According to r²SCAN molecular dynamics, the recoil ejection of Al from the surface of (111)-oriented aluminum with 4.8 × 10¹⁴ oxygen atoms/cm² added to its bare surface (kick along the outward normal to the Al atom, which has 8 Al-Al and 2 Al-O bonds to the surface and lies 0.70 Å below the highest atom, 0.83 nm² cell at 0 K, one trajectory after a recoil of 6.754 eV) has a force pulling the Al atom back toward the surface at 7.85 fs of 0.98 eV/Å, a force pulling the Al atom back toward the surface at 15.95 fs of 0.82 eV/Å, a force pulling the Al atom back toward the surface at 22.92 fs of 1.66 eV/Å, a force pulling the Al atom back toward the surface at 31.96 fs of 2.12 eV/Å, a force pulling the Al atom back toward the surface at 42.26 fs of 2.05 eV/Å and a force pulling the Al atom back toward the surface at 52.21 fs of 1.75 eV/Å.